the Y$_6$N$_5$F(010) surface (No. 12) (t$_{film}$ = 15.5 Å) was studied in HSE, where its near-Fermi-level density of states (DOS, window half-width ≈ 0.2 eV) equals 0.170 states/eV per atom. the Cu$_2$NbZr$_3$(110) surface (No. 123) (t$_{film}$ = 9.3 Å) was studied in r2SCAN+D3(BJ)-ATM, where its near-Fermi-level density of states (DOS, window half-width ≈ 0.2 eV) equals 1.155 states/eV per atom. Within HISS, the Pt$_5$Ge$_2$(110) surface (No. 15) (t$_{film}$ = 9.9 Å) is found to have a near-Fermi-level density of states (DOS, window half-width ≈ 0.2 eV) of 0.355 states/eV per atom. Within r²SCAN, Zn$_2$Ni$_6$C (No. 225) is found to have a near-Fermi-level density of states (DOS, window half-width ≈ 0.2 eV) of 0.185 states/eV per atom. PdMoHf$_2$ (No. 123) was studied in vdW-DF-cx, where its near-Fermi-level density of states (DOS, window half-width ≈ 0.2 eV) equals 0.657 states/eV per atom and its Fermi velocity averaged over the Fermi surface equals 4.117 10⁵ m/s. A (100) film of CuAg$_2$Mg (~10 Å slab cut parallel to {110} of the tetragonal parent structure, with Au occupying the outermost Ag sites) was studied in HSE12s+SOC, where its near-Fermi-level density of states (DOS, window half-width ≈ 0.2 eV) equals 0.295 states/eV per atom. the AuWTa(100) surface (No. 129) (t$_{film}$ = 6.6 Å) was studied in HSE, where its near-Fermi-level density of states (DOS, window half-width ≈ 0.2 eV) equals 0.510 states/eV per atom. InPt$_2$La$_2$ (No. 127) was studied in MS0 (remark: doubtful), where its near-Fermi-level density of states (DOS, window half-width ≈ 0.2 eV) equals 0.548 states/eV per atom.